Calculations on hexagonal Hf3C2As in P6_3/mmc with DFT (r2SCAN) yield a reflectance (450 nm) of 43 %, a reflectance (550 nm) of 58 %, a reflectance (633 nm) of 49 % and a reflectance (650 nm) of 48 %.
With DFT (r2SCAN), we obtain for orthorhombic Zr6Zn5Ga in Immm a reflectance (450 nm) of 53 %, a reflectance (550 nm) of 57 %, a reflectance (633 nm) of 57 % and a reflectance (650 nm) of 56 %.
With DFT (r2SCAN), we obtain for Ba3In2Sn2 in C2/m a reflectance (450 nm) of 42 %, a reflectance (550 nm) of 45 %, a reflectance (633 nm) of 40 % and a reflectance (650 nm) of 40 %.
With DFT (r2SCAN), we obtain for monoclinic IrPt3Si4 in Pm a reflectance (450 nm) of 45 %, a reflectance (550 nm) of 43 %, a reflectance (633 nm) of 42 % and a reflectance (650 nm) of 41 %.
With DFT (r2SCAN), we obtain for Hf2ZrAl2 in P4/mbm a reflectance (450 nm) of 42 %, a reflectance (550 nm) of 42 %, a reflectance (633 nm) of 46 % and a reflectance (650 nm) of 46 %.
Calculations on rhombohedral SrLa2Pt9 in R-3m with DFT (r2SCAN) yield a reflectance (450 nm) of 51 %, a reflectance (550 nm) of 57 %, a reflectance (633 nm) of 59 % and a reflectance (650 nm) of 59 %.
Calculations on tetragonal CaW2Al4 in I4/mmm with DFT (r2SCAN) yield a reflectance (450 nm) of 43 %, a reflectance (550 nm) of 45 %, a reflectance (633 nm) of 46 % and a reflectance (650 nm) of 46 %.
Calculations on monoclinic Pd2Cu5Au5 in C2/m with DFT (r2SCAN) yield a reflectance (450 nm) of 55 %, a reflectance (550 nm) of 62 %, a reflectance (633 nm) of 66 % and a reflectance (650 nm) of 67 %.